DFT results

| compound | symmetry | system | method | result |
|---|---|---|---|---|
| Hf5Ru4Ni | P4/mmm, tetragonal | (110) face, d_slab = 9.0 Å | HISS | theoretical band gap 0.00 eV |
| HfTaSn2S8 | C2/m, monoclinic | - | HISS+SOC | density of states within about 0.4 eV of the Fermi level 0.158 states/eV per atom |